DFT results

C34H20F4O2 (P-1) by r2SCAN+rVV10 shifted to the HSE06 gap -> n∞ 2.23, high-frequency dielectric constant ε∞ 4.99, refractive index at 589 nm 2.09, long-wavelength Δn 1.314, refractive-index anisotropy at 589 nm 0.526, lowest photon energy with direct absorption coefficient α_dir ≥ 1 μm⁻¹ 1.59 eV
Na4Er3TmSe8 (sodium erbium thulium selenide) (R-3m) by r2SCAN+rVV10 shifted to the HSE06 gap -> n∞ 2.36, high-frequency dielectric constant ε∞ 5.58, refractive index at 589 nm 2.51, long-wavelength Δn 0.130, refractive-index anisotropy at 589 nm 0.176, lowest photon energy with direct absorption coefficient α_dir ≥ 1 μm⁻¹ 3.67 eV